Calculations on the gas-phase dissociative ionization e⁻ + Nb(OEt)4 → Nb(OEt)3 + OEt⁺ (rearranged) + 2 e⁻ with ωB97M-V//ωB97X-D3(BJ) (remark: not checked against measurements) yield a thermochemical threshold energy at 0 K of 10.02 eV.